Computed values

compound	system	theory	smallest W-Al spacing around the W solute [Å]	smallest W-Cu spacing around the W solute [Å]	net Bader charge of the W solute [e]	site volume of the W solute from Voronoi tessellation [Å3]
W substituting for Al at the (211) twin boundary in θ-CuAl₂	lowest-energy site, one solute atom per 0.74 nm²	r²SCAN	2.60	2.71	-1.52	15.3